monoclinic Ni3 Sn4 [C2/m] by r²SCAN + Boltzmann transport (remark: this method missed its lab check) -> effective electron mean free path at 295 K, ρλ divided by phonon-limited ρ, along a (xx) 10.4 nm, λyy at 295 K from ρλ divided by the phonon-limited resistivity, along b 11.2 nm, phonon-limited electron mean free path along zz at 295 K, estimated as ρλ/ρ 10.4 nm, λxx, current-weighted, at 295 K, along a 11.6 nm, λyy, current-weighted, at 295 K, along b 12.4 nm, λzz, current-weighted, at 295 K 11.3 nm